First-principles data

| formula | symmetry | theory | shear modulus [GPa] | Young's modulus [GPa] |
|---|---|---|---|---|
| Ba3BiO5 | Pmn21 | r²SCAN+rVV10 | 30 | 78 |
| Ca8Y4Cu3O6N6 | Immm | DFT-r2SCAN | 80 | 197 |
| CsLa7Al4Si4As2Te2 | R-3m | r²SCAN+rVV10 | 40 | 100 |
| Sc9V6C14 | C2/m | DFT-r2SCAN | 132 | 321 |
| La6Ir3O | Cmc2_1 | DFT-r2SCAN | 14 | 38 |
| Hf6Pd16Al7 | Fm-3m | DFT (LDA) | 71 | 190 |
| Ti2Ge | P6_3/mmc | DFT-r2SCAN | 83 | 207 |
| LiLa2CoO6 | R-3 | DFT-r2SCAN | 47 | 127 |